When substitutional N on the S site (next to 2 Hf and 1 V) in monoclinic Hf2S8VZr (P2/m, monoclinic) (1 of 16 replaced) is calculated with HISS, the total spin magnetic moment of the cell is 1 μ_B and the largest local magnetic moment (spin contribution) is 1.089 μ_B.

We ran rMS-RPBEl on substitutional Au on the Cd site (site 1 of 3) in trigonal Cd3MgS4 (P3m1, trigonal) (1 of 12 replaced) (remark: doubtful: the moment doesn't fit the electron count, so bands are partly filled on this k-mesh) and found that its total spin magnetic moment of the cell is 0.779 μ_B and its largest local magnetic moment (spin contribution) is 0.224 μ_B.

When a neutral B vacancy in KBO2 (R-3c) (48-atom cell) is calculated with DFT-PBEsol, the total spin magnetic moment of the cell is 1 μ_B and the largest local magnetic moment (spin contribution) is 0.360 μ_B.

When a neutral V interstitial in InMnVF6 (P312) (27-atom cell) is calculated with DFT-r2SCAN, the total spin magnetic moment of the cell is 26 μ_B and the largest local magnetic moment (spin contribution) is 4.376 μ_B.

We ran DFT-r2SCAN on substitutional Co on the Cu site (site 2 of 2) in monoclinic Cu2NiO4Sn (P2/m, monoclinic) (6.25% Co-doped) and found that its total spin magnetic moment of the cell is 18 μ_B and its largest local magnetic moment (spin contribution) is 1.912 μ_B.

We ran DFT (LDA) on neutral interstitial Ge in monoclinic Ge7Si (Pm, monoclinic) (64 atoms per supercell) (remark: doubtful) and found that its total spin magnetic moment of the cell is 0.002 μ_B and its largest local magnetic moment (spin contribution) is 0.000 μ_B.

We ran r2SCAN+D3(BJ) on a neutral Ti monovacancy in orthorhombic O8SiTiZr2 (Cmm2, orthorhombic) (48 atoms per supercell) and found that its total spin magnetic moment of the cell is 4 μ_B and its largest local magnetic moment (spin contribution) is 0.678 μ_B.

We ran DFT-r2SCAN on substitutional P on the O site (2-fold site) in orthorhombic O5V2 (Pmmn, orthorhombic) (10% P-doped) and found that its total spin magnetic moment of the cell is 1 μ_B and its largest local magnetic moment (spin contribution) is 0.431 μ_B.

When substitutional Bi on the Se site (site 3 of 6) in triclinic Ga3In5Se6Te2 (P1, triclinic) (1 of 12 replaced) is calculated with TASK (remark: doubtful), the total spin magnetic moment of the cell is 0.333 μ_B and the largest local magnetic moment (spin contribution) is 0.081 μ_B.

When substitutional Ni on the Al site (site 4 of 5) in rhombohedral Al5In3P8 (R3m, rhombohedral) (1 of 20 replaced) is calculated with r2SCAN+rVV10 (remark: doubtful: the moment doesn't fit the electron count, so bands are partly filled on this k-mesh), the total spin magnetic moment of the cell is 2.725 μ_B and the largest local magnetic moment (spin contribution) is 1.338 μ_B.

We ran WC on substitutional Cl on the S site (next to 4 Zn) in trigonal MgS3Zn2 (P31m, trigonal) (1 of 18 replaced) (remark: doubtful) and found that its total spin magnetic moment of the cell is 0.474 μ_B and its largest local magnetic moment (spin contribution) is 0.044 μ_B.

We ran r2SCAN+rVV10 on Zr substituting for La in NaLa2FeO6 (R-3) (1 in 6) and found that its total spin magnetic moment of the cell is 8 μ_B and its largest local magnetic moment (spin contribution) is 2.412 μ_B.

We ran r2SCAN+D3(BJ) on substitutional Al on the Pt site in rhombohedral CaF6Pt (R-3, rhombohedral) (1 of 4 replaced) and found that its total spin magnetic moment of the cell is 1 μ_B and its largest local magnetic moment (spin contribution) is 0.138 μ_B.

When Ti substituting for Y in YAg2Si2 (I4/mmm) (1 in 5) is calculated with DFT-HSE06 (remark: doubtful), the total spin magnetic moment of the cell is 1.244 μ_B.

We ran r2SCAN+D3(BJ)-ATM on substitutional Au on the Cd site in chalcopyrite As2CdSi (I-42d, tetragonal) (1 of 10 replaced) and found that its total spin magnetic moment of the cell is 0.926 μ_B and its largest local magnetic moment (spin contribution) is 0.143 μ_B.

When substitutional Fe on the Sc site (site 2 of 2) in rhombohedral O6PbSc2Zr (R3, rhombohedral) (1 of 8 replaced) is calculated with DFT-r2SCAN, the total spin magnetic moment of the cell is 5 μ_B and the largest local magnetic moment (spin contribution) is 4.040 μ_B.

When a neutral Mg monovacancy (site 2 of 2) in monoclinic Mg3N8Si3Y2 (Pm, monoclinic) (32 atoms per supercell) is calculated with DFT-r2SCAN, the total spin magnetic moment of the cell is 2 μ_B and the largest local magnetic moment (spin contribution) is 0.663 μ_B.

We ran DFT-r2SCAN on In substituting for Hf in HfV2MoO10 (Pmn21) (1 in 4) and found that its total spin magnetic moment of the cell is 1 μ_B and its largest local magnetic moment (spin contribution) is 0.373 μ_B.

When a neutral Ti antisite on the Cu site in cubic CuRhSnTi (F-43m, cubic) (32 atoms per supercell) is calculated with DFT-r2SCAN (remark: doubtful: the moment doesn't fit the electron count, so bands are partly filled on this k-mesh), the total spin magnetic moment of the cell is 2.844 μ_B and the largest local magnetic moment (spin contribution) is 1.370 μ_B.

We ran r2SCAN+D3(BJ) on substitutional Sb on the Te site in hexagonal Ga2SeTe (P-6m2, hexagonal) (1 of 8 replaced) (remark: doubtful) and found that its total spin magnetic moment of the cell is 0.334 μ_B and its largest local magnetic moment (spin contribution) is 0.025 μ_B.

We ran AM05 on substitutional Nb on the Si site in beta-O7Si2Y2 (1 of 6 replaced) and found that its total spin magnetic moment of the cell is 0.999 μ_B and its largest local magnetic moment (spin contribution) is 0.629 μ_B.

We ran DFT-PBEsol on substitutional Al on the Cu site (site 2 of 2) in orthorhombic CuO6Ta2 (Immm, orthorhombic) (1 of 4 replaced) and found that its total spin magnetic moment of the cell is 2 μ_B and its largest local magnetic moment (spin contribution) is 0.476 μ_B.

We ran BLYP on Cu substituting for Mg in MgC2 (P42/mnm) (1 in 16) and found that its total spin magnetic moment of the cell is 1 μ_B and its largest local magnetic moment (spin contribution) is 0.458 μ_B.

When Se substituting for Bi in Cu2BiO4 (C2/c) (1 in 4) is calculated with HISS, the total spin magnetic moment of the cell is 5 μ_B and the largest local magnetic moment (spin contribution) is 0.763 μ_B.

When a neutral Bi monovacancy in monoclinic AgBiCa2Se4 (P2/m, monoclinic) (32 atoms per supercell) is calculated with SCAN+rVV10 (remark: doubtful: the moment doesn't fit the electron count, so bands are partly filled on this k-mesh), the total spin magnetic moment of the cell is 2.197 μ_B and the largest local magnetic moment (spin contribution) is 0.181 μ_B.

When substitutional Sr on the Rb site in cubic H6PtRb2 (Fm-3m, cubic) (1 of 16 replaced) is calculated with DFT-PBEsol (remark: doubtful: the moment doesn't fit the electron count, so bands are partly filled on this k-mesh), the total spin magnetic moment of the cell is 0.777 μ_B and the largest local magnetic moment (spin contribution) is 0.023 μ_B.

When Be substituting for Li in LiB6C (Amm2) (1 in 8) is calculated with r2SCAN+D3(BJ)-ATM (remark: doubtful), the total spin magnetic moment of the cell is 0.111 μ_B and the largest local magnetic moment (spin contribution) is 0.016 μ_B.

We ran DFT-r2SCAN on Al substituting for Ge in Ge2SiN4 (I-42d) (25% Al) and found that its total spin magnetic moment of the cell is 1 μ_B and its largest local magnetic moment (spin contribution) is 0.111 μ_B.

When substitutional Bi on the Te site in cubic HgKTeTl (F-43m, cubic) (1 of 8 replaced) is calculated with TASK, the total spin magnetic moment of the cell is 0.978 μ_B and the largest local magnetic moment (spin contribution) is 0.330 μ_B.

When substitutional Pt on the Cu site in tetragonal CuPS3 (P4_2/mnm, tetragonal) (12.5% Pt-doped) is calculated with DFT-PBEsol (remark: doubtful), the total spin magnetic moment of the cell is 0.333 μ_B and the largest local magnetic moment (spin contribution) is 0.086 μ_B.

We ran r2SCAN+D4 on N substituting for S (site 2 of 4) in SrB2S4 (Cc) (1 in 24) (remark: doubtful: the cell isn't fully relaxed) and found that its total spin magnetic moment of the cell is 1 μ_B and its largest local magnetic moment (spin contribution) is 0.425 μ_B.

When substitutional vanadium on the Cd site in chalcopyrite CdGeP2 (25% V-doped) is calculated with WC, the total spin magnetic moment of the cell is 3 μ_B and the largest local magnetic moment (spin contribution) is 1.988 μ_B.